Calculated properties

At the optPBE-vdW level, the (11-20) facet of Na6AsBi (P-6m2, #187) (d_slab = 13.1 Å) (remark: doubtful) shows a work function φ of 3.67 eV.
At the DFT-HSE06 level, the neutral V_S defect (site 1 of 3) in ordered GeS0.375Se0.5Te0.125 (Cm, #8) (relative to the pure elements, supercell of 48 atoms) (remark: doubtful: it includes the strain energy of another functional's geometry) shows an energy of formation of 2.23 eV.
At the PBEsol+DMFT level, MnAl intermetallic (Pm-3m, #221) shows a max. long-lived d moment (PM state) of 2.466 μ_B and a maximum short-time (τ = 0) d-shell moment of 2.900 μ_B.
According to DFT-r2SCAN, Ga substituting for Cd in Cd2ZnO3 (Imm2) (1 in 10) has a lattice constant a of 3.424 angstrom, a b-axis length of 10.36 angstrom, a c of 4.842 angstrom, an avg. dopant–NN distance (4 neighbors) of 1.875 angstrom and a volumetric strain based on volume per atom of -2.047 %.